Calculated properties

At the RPBE level, interstitial H in 2H-MoS2 in P63/mmc (2H polytype, at the measured lattice, charge -1, Cs symmetry) shows a d(H–S) at the defect of 1.459 Å.